Simulation summary

KWSbO$_{6}$ (P1); r2SCAN meta-GGA; volume per atom 13.7 Å^3/atom
AgTi(PO$_{4}$)$_{2}$ (C2/m); r2SCAN meta-GGA; density ρ 3.90 g/cm^3; energy relative to competing phases 45 meV atom⁻¹; E$_{coh}$ per atom 5.34 eV atom⁻¹
Li$_{3}$Al$_{2}$H$_{8}$(BH$_{4}$) (P1); DD-RSH-CAM; offset of the lowest direct gap above the band gap calculated with DD-RSH-CAM 0.06 eV
AgIF$_{6}$ (Fm-3m); HSE06 hybrid DFT; volume per atom 22.3 Å^3/atom
Ba$_{3}$Ni$_{2}$O$_{4}$(PO$_{4}$)$_{2}$ (C2/m); r²SCAN+U; density ρ 4.92 g/cm^3; energy relative to competing phases 50 meV atom⁻¹; electronic density of states at the Fermi level N(E$_{F}$) 0.38 per eV per atom
TiNbZn (Cm); r2SCAN meta-GGA; ΔH$_{f}$ -0.08 eV atom⁻¹
Y3Pd4Ge4 (Immm); r2SCAN meta-GGA; computed band gap 0.00 eV
Mg$_{3}$Fe$_{9}$Cr$_{4}$O$_{24}$ (P1), transition: Néel; r²SCAN fit to orders; Weiss temperature θ from a fit to spin-configuration energies -1435 K
MnCrTe$_{2}$ (P-3m1); r2SCAN meta-GGA; volume per atom 24.1 Å^3/atom
AgBiHf2O6 (Pmn21); r2SCAN meta-GGA; density ρ 9.77 g/cm^3; E$_{coh}$ per atom 6.04 eV atom⁻¹
PbGeBr$_{6}$ (R-3); rev-vdW-DF2; density ρ 4.92 g/cm^3; energy relative to competing phases 142 meV atom⁻¹
NbVNi (Cmcm); DFT (PBE); ΔH$_{f}$ -0.16 eV atom⁻¹